TaFe2Pt (space group I-4m2)
functional: DFT (PBEsol)
remark: without LO-TO splitting
highest zone-center phonon: 237 cm-1

intermetallic BaPt4In6 (space group I-42m)
functional: PET-MAD-S 1.6 (machine-learned potential)
remark: without LO-TO splitting
highest zone-center phonon: 202 cm-1

intermetallic V2Mn3Al (space group P4/mmm)
functional: MACE-MPA-0 (machine-learned potential)
remark: without LO-TO splitting
highest zone-center phonon: 307 cm-1

TiTaNi2Si2 (titanium tantalum nickel silicide) (space group Amm2)
functional: PET-OMat-S (machine-learned potential)
remark: without LO-TO splitting
highest zone-center phonon: 402 cm-1